Computed values

Compound & Case & Method & Remark & Theoretical ΔE$_{g}$ on doping (host-like band edges) [eV] \\
\hline
InSb (F-43m) with Ge replacing 6.25% of the Sb atoms (9.0×10²⁰ cm⁻³) & periodically repeated neutral impurity, at the pure host's r2SCAN+rVV10 lattice constants, SOC not included & HSE06 on r2SCAN geometries & this method missed its lab check & -0.088 \\
chlorine-doped 2H-MoSe$_{2}$ (P63/mmc) at a doping concentration of 2.0×10²¹ cm⁻³ (6.25% of Se sites) & 3D bulk layered phase, charge-neutral ordered dopants, undoped r2SCAN+rVV10 cell, 3m dopant site, no spin-orbit & r2SCAN on r2SCAN+rVV10 geometries & the same calculation in HSE06 missed its lab check; another form is close in energy, and other methods may prefer it & -0.008 \\
2H-MoTe$_{2}$ (space group P63/mmc) with O replacing 2.08% of the Te atoms (5.4×10²⁰ cm⁻³) & bulk layered material, ordered neutral dopants, lattice constants fixed at pristine r2SCAN+rVV10 values, SOC neglected & r2SCAN on r2SCAN+rVV10 geometries & the same calculation in HSE06 missed its lab check & -0.051 \\
B-doped InP (F-43m, 6.25% of In sites substituted, 1.2×10²¹ cm⁻³) & periodically repeated neutral impurity, at the pure host's r2SCAN+rVV10 lattice constants, SOC not included & HSE06 on r2SCAN geometries & this method missed its lab check & -0.225 \\
Si3Ge (P-4m2) with Zn on 6.25% of the Ge sites (7.5×10²⁰ cm⁻³) & ordered alloy, periodic array of neutral dopants, at the undoped r2SCAN lattice, no spin-orbit coupling & TASK on r2SCAN geometries & the same calculation in HSE06 missed its lab check & -0.170 \\
GaSb (F-43m) with Si replacing 1.56% of the Ga atoms (2.7×10²⁰ cm⁻³) & periodically repeated neutral impurity, at the pure host's r2SCAN+rVV10 lattice constants, SOC not included & TASK on r2SCAN geometries & the same calculation in HSE06 missed its lab check & -0.070 \\
Zr_Mg-doped MgZnO$_{2}$ (Pmc2_1, 3.12% of Mg sites, 6.6×10^20 cm^-3) & chemically ordered alloy, periodic neutral impurities, r2SCAN lattice of the undoped host, spin-orbit coupling neglected & TASK on r2SCAN geometries & the same calculation in HSE06 missed its lab check & -0.143 \\
Ge-doped InAlP$_{2}$ (P-4m2, 3.12% of Al sites substituted, 3.4×10²⁰ cm⁻³) & chemically ordered alloy, periodic neutral impurities, r2SCAN lattice of the undoped host, spin-orbit coupling neglected & TASK on r2SCAN geometries & not checked against measurements; other states lie between the host-like edges; the band edge that is followed isn't the host's outermost in this method & -0.004 \\
C-doped GaAlAs$_{2}$ (P-4m2, 1.56% of As sites substituted, 3.4×10²⁰ cm⁻³) & chemically ordered alloy, periodic neutral impurities, r2SCAN lattice of the undoped host, spin-orbit coupling neglected & TASK on r2SCAN geometries & the same calculation in HSE06 missed its lab check & -0.023 \\
InSb (F-43m) with C replacing 6.25% of the Sb atoms (9.0×10²⁰ cm⁻³) & periodically repeated neutral impurity, at the pure host's r2SCAN+rVV10 lattice constants, SOC not included & TASK on r2SCAN geometries & the same calculation in HSE06 missed its lab check & -0.377 \\
heavily thallium-doped 4H-SiC (P6_3mc) with 1.56% carbon-site substitution (7.6×10²⁰ cm⁻³) & dopants: neutral and periodic, site: hexagonal, neighbors: 4 Si, lattice: undoped r2SCAN, site symmetry: 3m, SOC: off & LAK on r2SCAN geometries & not checked against measurements; another form is close in energy, and other methods may prefer it & 0.107 \\
BAs (F-43m) with Te replacing 1.56% of the As atoms (5.7×10²⁰ cm⁻³) & without spin-orbit coupling, periodic arrangement of neutral dopant atoms, undoped bulk r2SCAN cell dimensions & LAK on r2SCAN geometries & the same calculation in HSE06 missed its lab check & -0.035 \\
InSb (F-43m) with Ga on 3.12% of the In sites (4.5×10²⁰ cm⁻³) & periodic array of neutral dopants, at the undoped r2SCAN+rVV10 lattice, no spin-orbit coupling & DFT-r2SCAN & the same calculation in HSE06 missed its lab check & -0.041 \\
α-phase Ga$_{2}$O$_{3}$ (space group R-3c) with 2.08% of the O atoms replaced by H (1.3×10²¹ cm⁻³) & without spin-orbit coupling, periodic arrangement of neutral dopant atoms, undoped bulk r2SCAN cell dimensions & TASK on r2SCAN geometries & the same calculation in HSE06 missed its lab check & 0.144 \\